DFT results

KLiTa2O6 [R3, no. 146] by HSE06@PBE → theoretical minimum direct band gap 4.675 eV
InAlP2 [P-4m2], +1.6% biaxial strain in the (001) plane, other dimensions held by PW91 → theoretical minimum direct band gap 1.433 eV [measured: Al0.5In0.5P (alloy, F-43m): smallest direct gap 2.61 eV (film, 6e+17 carriers per cm³, p-type cladding layer in laser structure, photoreflectance)]
CaMgSi [Pnma], -2.25% biaxial strain in the (001) plane by PET-MAD-S 1.6 (machine-learned potential) → strain energy 8.386 meV per atom, ⟨σ∥⟩ (tension positive) -2.703 GPa
Sn3Pb3Si2 [Pmm2, no. 25] by LDA → average DOS within approximately ±0.2 eV of the Fermi level 0.191 states/eV per atom
Sb2SeTe2, nanosheet by PBE → theoretical band gap 0.65 eV
CrTe2, sheet, -0.8% uniaxial strain along a shortest lattice vector by PBEsol → vacuum work function 5.06 eV
anatase TiO2, uniaxial strain ε = -1% along [001] by HSE06 → theoretical minimum direct band gap 3.954 eV [measured: unstrained TiO2 (anatase, I41/amd): smallest direct gap 3.5 eV]
Cs4WTeO6 [P3, no. 143], shear strain of +2.25% between the [1-100] and [11-20] directions by PBE (remark: doubtful) → electron band mass 3.33 mₑ